## CrAu4 (I4/m, No. 87), (110) surface plane, 13.9 Å thin film
PET-OMat-S (machine-learned potential) results
surface energy: 1.04 J/m²

## Be2Cd2HgTe5 (R3m, No. 160), (11-20) surface plane, 4.3 Å thin film
r2SCAN results
remark: doubtful: it includes the strain energy of another functional's geometry
surface energy: 0.13 J/m²

## AlB2P3 (P3m1, No. 156), (11-20) surface plane, 3.4 Å thin film
PBE results
surface energy: 0.62 J/m²

## ordered Hf0.5Ti0.5O2 (P21212, No. 18), (010) surface plane, 5.1 Å thin film
rVV10 results
remark: doubtful: it includes the strain energy of another functional's geometry
surface energy: 1.41 J/m²